(010) Sr₃As₄ surface [Fdd2] by r2SCAN+rVV10 => ionization potential 3.53 eV
MgSb2Se2S2 [P63mc] by r2SCAN+rVV10 => static permittivity 62.5
Li₂Mg₁₂ScAlO₁₆ [R3̄m] by r2SCAN+rVV10 => net moment 0.00 μB per atom
Fe₅O₆ [P2₁] by r2SCAN+U => calculated least direct gap 1.39 eV